Formula & Symmetry & Case & Method & Remark & M_tot per cell [Bohr magnetons] & Largest on-site spin moment [Bohr magnetons] \\
\hline
K5PdO2I & P4/mmm, tetragonal & neutral iodine vacancy, simulation box of 36 atoms & LDA & doubtful & 0.464 & 0.030 \\